Within PBEsol, orthorhombic PdNiCo2Fe4 (#51) (remark: doubtful: the cell and its end members may not have kept one structure) is found to have a mixing energy relative to Fe2CoNi and Fe2CoPd in the Pmma structure of 33.17 meV/atom.